compound & space group & case & theory & remark & result \\
\hline
Ti-W-Al compound Ti2WAl3 & Cmmm, #65 & - & r2SCAN meta-GGA & - & lowest optical-branch frequency at the BZ center (negative for an imaginary mode) 182.3 cm-1 \\
lithium cadmium aluminum selenide (LiCd2AlSe4) & I-42m, #121 & - & N12 & - & lowest optical-branch frequency at the BZ center (negative for an imaginary mode) 55.05 cm-1; ⟨ε∞⟩ 5.925; long-wavelength refractive index n∞ averaged over polarisation directions 2.434 \\
Cr-Al compound Cr3Al & Fm-3m, #225 & lattice fixed to that of Co3Al & r2SCAN meta-GGA & doubtful & lowest optical-branch frequency at the BZ center (negative for an imaginary mode) 284.8 cm-1 \\
titanium dioxide & Pna21, #33 & lattice fixed to that of GeO2 & r2SCAN meta-GGA & - & lowest optical-branch frequency at the BZ center (negative for an imaginary mode) 58.46 cm-1 \\
IrPS & P213, #198 & - & GGA-PBEsol & - & lowest optical-branch frequency at the BZ center (negative for an imaginary mode) 138.7 cm-1 \\
Ni-Au-Bi compound NiAuBi3 & P21/m, #11 & +2.25% [010]/[001] shear strain & GGA-PBEsol & - & lowest optical-branch frequency at the BZ center (negative for an imaginary mode) 30.41 cm-1 \\
antiperovskite Ca3NSb & - & - & GGA-PBEsol & - & lowest optical-branch frequency at the BZ center (negative for an imaginary mode) 108.2 cm-1; mean phonon thermal conductivity κph at a temperature of 300 K 6.354 W/mK; isotopically pure lattice thermal conductivity κ_pure at 300 K, averaged over x, y and z 6.459 W/mK \\
CsCuC2 & P42/mmc & +0.75% uniaxial strain along [110] & GGA-PBEsol & - & lowest optical-branch frequency at the BZ center (negative for an imaginary mode) 28.18 cm-1; ⟨ε∞⟩ 3.784; long-wavelength refractive index n∞ averaged over polarisation directions 1.945 \\
Pb4CdSTe4 & R-3m, #166 & at p = 8 GPa & DFT-LDA & - & lowest optical-branch frequency at the BZ center (negative for an imaginary mode) 43.67 cm-1 \\
Mo-Pd compound MoPd & Pmma, #51 & - & HSE06 hybrid DFT & - & lowest optical-branch frequency at the BZ center (negative for an imaginary mode) 85.14 cm-1 \\
TiTa5C3 & R3 & - & GGA-PBEsol & - & lowest optical-branch frequency at the BZ center (negative for an imaginary mode) 126.5 cm-1; phonon-induced electrical resistivity parallel to the basal plane at 300 K 36.93 μΩ·cm; ρc (phonon-limited, 300 K) 38.30 μΩ·cm; EPC constant λ 0.427; electron MFP at 300 K 6.023 nm \\
In3Ga3SbAs5 & Pmm2 & - & GGA-PBEsol & - & lowest optical-branch frequency at the BZ center (negative for an imaginary mode) 42.22 cm-1 \\